First-principles data

| crystal | system | method | remark | Zn 1s XPS binding energy shift (initial-state approximation) referenced to the mean of all Zn sites in the defect-free film [eV] | ΔEB(Zn 1s, initial state) with respect to the same site in the defect-free cell [eV] |
|---|---|---|---|---|---|
| amorphous InGaZnO4 (cooled at 3 K/ps) | Zn atom (bonded to 4 O; 2.87 Å from the defect) at an O vacancy holding two H (charge 0; as two H on metals; the missing O was bonded to 2 In, 1 Ga and 1 Zn; nearest metals Ga at 1.7 Å, Zn at 2.0 Å, In at 2.2 Å, In at 2.6 Å and Zn at 3.3 Å) | DFT-r2SCAN | not checked against measurements; a learned potential made the glass; with the core hole its sign may differ | -0.08 | 0.11 |
| amorphous oxide with a metal composition of In:Ga:Zn = 1:3:2 | Zn atom (neighbours O at 1.91, 2.01 and 2.05 Å; H at 1.64 Å; nearest metal Ga at 3.00 Å; 1.64 Å from the defect) at an O vacancy holding one H (charge -1; as H on metal; the missing O was bonded to 1 In, 1 Ga and 1 Zn; nearest metals Zn at 1.5 Å, Ga at 1.6 Å, In at 2.4 Å, Ga at 3.1 Å and Zn at 3.3 Å) | DFT-r2SCAN | not checked against measurements; a learned potential made the glass; the structure isn't a minimum in HSE06; metals trap two of the electrons, and in HSE06 such forms are almost never as stable as charge +1; without the cell's charged background, about 0.2 eV higher per unit of positive charge; with the core hole its sign may differ | 0.09 | 0.20 |
| amorphous oxide with a metal composition of In:Ga:Zn = 1:1:2 | Zn atom (bonded to 4 O; 3.86 Å from the defect) at an O vacancy holding two H (charge 0; as two H on metals; the missing O was bonded to 2 In and 2 Zn; nearest metals Zn at 2.1 Å, Zn at 2.2 Å, In at 2.2 Å, In at 2.5 Å and Zn at 3.5 Å) | DFT-r2SCAN | not checked against measurements; a learned potential made the glass; with the core hole its sign may differ | -0.44 | -0.32 |
| amorphous oxide with a metal composition of In:Ga:Zn = 1:3:6 | Zn atom (bonded to 4 O; 3.30 Å from the defect) at an O vacancy (charge +2; the missing O was bonded to 1 Ga and 2 Zn; nearest metals Ga at 1.8 Å, Zn at 2.6 Å, Zn at 3.0 Å, Zn at 3.3 Å and Zn at 3.5 Å) | DFT-r2SCAN | not checked against measurements; a learned potential made the glass; includes a lasting rearrangement of the glass; without the cell's charged background, about 0.2 eV higher per unit of positive charge; with the core hole its sign may differ | -0.49 | -0.46 |